Computed values

ωB97M-V//ωB97X-D3(BJ) run on NCO neutral loss (Ga(NCO)₃⁻ → Ga(NCO)₂⁻, gas phase) (remark: not checked against measurements) finished: dissociation energy (T = 0 K) = 3.07 eV
ωB97M-V//ωB97X-D3(BJ) run on gas-phase dissociation SiHMe(OEt)⁺ → SiMe(OEt) + H⁺ (remark: not checked against measurements) finished: dissociation energy (T = 0 K) = 9.36 eV
ωB97M-V//ωB97X-D3(BJ) run on the gas-phase dissociation C2F5I⁻ → CF2ICF2⁻ (as loosely held pieces) + F, parent molecule: pentafluoroiodoethane (remark: not checked against measurements) finished: dissociation energy (T = 0 K) = 3.48 eV
ωB97M-V//ωB97X-D3(BJ) run on CFI⁺ + Cl dissociation pathway of isolated CFClI⁺ (remark: not checked against measurements) finished: dissociation energy (T = 0 K) = 4.21 eV
ωB97M-V//ωB97X-D3(BJ) run on gas-phase dissociation SnH2Et⁻ → SnHEt + H⁻ (remark: not checked against measurements) finished: dissociation energy (T = 0 K) = 3.01 eV
ωB97M-V//ωB97X-D3(BJ) run on gas-phase dissociation SnMe2(OMe)2⁻ → SnMe(OMe)2⁻ + CH3 (remark: not checked against measurements) finished: dissociation energy (T = 0 K) = 0.62 eV
ωB97M-V//ωB97X-D3(BJ) run on formation of separated Pt(C₂H₄)(CO)₂⁻ and CO from the weakly bound fragment complex Pt(C₂H₄)(CO)₃⁻ in the gas phase (remark: not checked against measurements) finished: dissociation energy (T = 0 K) = 0.74 eV
ωB97M-V//ωB97X-D3(BJ) run on gas-phase dissociation Sc(vinyl)Cl2⁺ (rearranged) → Sc(vinyl)Cl + Cl⁺ (remark: not checked against measurements) finished: dissociation energy (T = 0 K) = 9.12 eV